First-principles data

With r2SCAN+rVV10, we obtain for carbon substituting for nitrogen (C$_\text{N}$) (next to 4 Hf and 2 Zr) in ordered Hf$_{1.5}$Zr$_{0.5}$N in C2/m, monoclinic (1 in 12) a DOS near E$_F$ (about ±0.4 eV) of 0.632 states/eV per atom.
Calculations on W substituting for Ti in TiRh2Sn in I4/mmm (1 in 8) with DFT-r2SCAN yield a DOS near E$_F$ (about ±0.4 eV) of 0.551 states/eV per atom.
Calculations on Zr5N2 in P-1 with DFT-HSE06 yield a DOS near E$_F$ (about ±0.4 eV) of 0.464 states/eV per atom.
Calculations on Ba4CaInAl5 in P-6m2 with r2SCAN+SOC yield a DOS near E$_F$ (about ±0.4 eV) of 0.552 states/eV per atom.
Calculations on a neutral germanium-site vacancy (V$_\text{Ge}$) (5-fold site) in Rh$_4$MgSr$_2$Ge$_3$ in P$\bar{4}$m2, tetragonal (30-atom cell) with DFT-r2SCAN yield a DOS near E$_F$ (about ±0.4 eV) of 0.397 states/eV per atom.
With rev-vdW-DF2, we obtain for Bi substituting for Au in B11 TiAu in P4/nmm (25% Bi) a DOS near E$_F$ (about ±0.4 eV) of 1.043 states/eV per atom.
With r2SCAN+rVV10, we obtain for Os$_2$W$_5$CrS$_8$ in P1, triclinic a DOS near E$_F$ (about ±0.4 eV) of 0.405 states/eV per atom.
With vdW-DF2, we obtain for Au$_3$NbZr$_4$ in P4/mmm, tetragonal a DOS near E$_F$ (about ±0.4 eV) of 1.111 states/eV per atom.
Calculations on Bi$_4$Pd$_5$Mg$_4$ in R3m, rhombohedral with HISS yield a DOS near E$_F$ (about ±0.4 eV) of 0.288 states/eV per atom.
With DFT-r2SCAN, we obtain for a neutral platinum antisite on the palladium site (Pt$_\text{Pd}$) in PdPt$_2$RhSc$_4$ in R$\bar{3}$m, rhombohedral (32-atom cell) a DOS near E$_F$ (about ±0.4 eV) of 0.559 states/eV per atom.
Calculations on Zn$_3$AuSr in I4mm, tetragonal with MGGAC yield a DOS near E$_F$ (about ±0.4 eV) of 0.480 states/eV per atom.
With HISS, we obtain for carbon substituting for oxygen (C$_\text{O}$) (site 3 of 4) in Al$_3$La$_4$O$_{10}$ in I4/mmm, tetragonal (10% C) a DOS near E$_F$ (about ±0.4 eV) of 0.116 states/eV per atom.
Calculations on SnAlTi$_6$C$_2$ in Fm$\bar{3}$m, cubic with r2SCAN-L yield a DOS near E$_F$ (about ±0.4 eV) of 0.923 states/eV per atom and an energy of mixing ΔE$_{mix}$ (reference states: Ti$_3$AlC and Ti$_3$SnC, both in space group Pm$\bar{3}$m) of -3.853 meV/atom.
Calculations on alpha-VSr$_2$O$_4$ with OFR2 yield a DOS near E$_F$ (about ±0.4 eV) of 0.280 states/eV per atom, a spin polarization around the Fermi energy of 85.59 % and a max. atomic spin moment m$_s$ of 0.878 μB.
With DFT-r2SCAN, we obtain for indium substituting for tin (In$_\text{Sn}$) in SnAuNi$_2$ in I4/mmm, tetragonal (1 in 8) (remark: doubtful) a DOS near E$_F$ (about ±0.4 eV) of 0.525 states/eV per atom.
Calculations on gold substituting for zinc (Au$_\text{Zn}$) in In$_5$ZnCa in P4/mmm, tetragonal (1 in 4) with DFT-PBEsol yield a DOS near E$_F$ (about ±0.4 eV) of 0.428 states/eV per atom.
Calculations on germanium substituting for gallium (Ge$_\text{Ga}$) in GaTi$_3$ in Pm$\bar{3}$n, cubic (1 in 8) with DFT (LDA) yield a DOS near E$_F$ (about ±0.4 eV) of 1.342 states/eV per atom.
Calculations on ZnMgCaGe$_2$ in F222, orthorhombic with DFT-r2SCAN yield a DOS near E$_F$ (about ±0.4 eV) of 0.302 states/eV per atom.
Calculations on In$_6$Rh$_4$Sc$_3$Hf$_3$ in Amm2, orthorhombic with DFT-PBEsol yield a DOS near E$_F$ (about ±0.4 eV) of 0.557 states/eV per atom.
Calculations on lithium substituting for magnesium (Li$_\text{Mg}$) (8-fold site) in CuAu$_5$Mg$_4$ in P4/mmm, tetragonal (1 in 16) with MS-PBEl yield a DOS near E$_F$ (about ±0.4 eV) of 0.266 states/eV per atom.
With DFT-HSE06, we obtain for Cd substituting for Pd (site 3 of 3) in PtPd5GeSi2 in Amm2 (1 in 20) a DOS near E$_F$ (about ±0.4 eV) of 0.146 states/eV per atom.
Calculations on sodium substituting for zirconium (Na$_\text{Zr}$) (site 1 of 3) in Sn$_2$Zr$_3$HfN$_2$ in P3m1, trigonal (1 in 12) with r2SCAN+SOC yield a DOS near E$_F$ (about ±0.4 eV) of 0.426 states/eV per atom.
With SOGGA, we obtain for Bi substituting for Ag in Ag2InSnTe4 in I-42m (1 in 8) a DOS near E$_F$ (about ±0.4 eV) of 0.273 states/eV per atom.
Calculations on Sr2PdGa3 in P-6m2 with DFT (LDA) yield a DOS near E$_F$ (about ±0.4 eV) of 0.574 states/eV per atom.